Computed values

formula & case & theory & remark & result \\
\hline
interfacial O-vacancy–NH complex at the orthorhombic HfO$_2$(100)/amorphous SiO$_2$ interface & 0.7 Å into the orthorhombic HfO2 from interface 1 & HSE06 & one site in one model; not checked against measurements & binding energy of NH at the defect relative to a free NH radical (positive if bound), same charge +1 before and after 3.69 eV; binding energy of NH at the defect relative to a free NH radical (positive if bound), same charge 0 before and after 6.59 eV; binding energy (positive if bound) relative to a free NH radical (Fermi level at the CBM of orthorhombic HfO2) 6.59 eV \\
regular As-As bond with added NH near the interface of Al2O3 on As-terminated In0.5Ga0.5As(001) & 1.2 Å into the In0.5Ga0.5As from interface 1, the upper As-terminated (001) face of In0.5Ga0.5As against Al2O3 & HSE06 & one site in one model; a lower structure may be missing; includes a wider rearrangement of the stack; not checked against measurements & binding energy of NH at the defect relative to a free NH radical (positive if bound), same charge +1 before and after 3.61 eV; binding energy of NH at the defect relative to a free NH radical (positive if bound), same charge 0 before and after 3.42 eV; NH removal energy to a free NH radical with E$_F$ at the In$_{0.5}$Ga$_{0.5}$As valence-band maximum 3.44 eV; energy to remove the bound NH as a free radical, with E$_F$ at mid-gap of In$_{0.5}$Ga$_{0.5}$As 3.42 eV; E$_b$ (positive = bound) vs. free NH radical, E$_F$ = E$_{CBM}$ of In$_{0.5}$Ga$_{0.5}$As 3.42 eV \\
O-vacancy defect with NH added, near the a-La$_2$O$_3$/a-SiO$_2$ heterointerface & 0.5 Å into the amorphous La2O3 from interface 1 & r2SCAN & one site in one model; not checked against measurements & binding energy of NH at the defect relative to a free NH radical (positive if bound), same charge +1 before and after 4.99 eV; binding energy of NH at the defect relative to a free NH radical (positive if bound), same charge 0 before and after 6.18 eV; E$_{bind}$ relative to a free NH radical (E$_F$ = E$_V$ + E$_g$/2 in amorphous La$_2$O$_3$, positive if exothermic) 6.18 eV \\